Computed values

YZr4Co5 intermetallic [P4/mmm] by DFT-r2SCAN → local magnetic moment on Y -0.19 Bohr magnetons
GdRh4Cd intermetallic [F-43m] by DFT-r2SCAN → local magnetic moment on Gd 7.08 Bohr magnetons, local magnetic moment on Rh -0.07 Bohr magnetons
CuMnFeTe3 (copper manganese iron telluride) [P21/m] by r2SCAN+rVV10 → local magnetic moment on Mn 3.90 Bohr magnetons, local magnetic moment on Fe -2.98 Bohr magnetons
NiRh2 intermetallic [Cmcm] by DFT-r2SCAN → local magnetic moment on Ni 0.97 Bohr magnetons